DFT results

Zn4Ag4Y3 [Immm, orthorhombic]; r2SCAN; theoretical band gap 0.00 eV